Calculated properties

According to PBEsol, Ta3W2Ru5 (No. 10) (-1% biaxial strain in the (001) plane) has a computed bandgap energy of 0.00 eV.

According to AM05, Pt2Ni2SiGe3 (Pm) has a computed bandgap energy of 0.00 eV.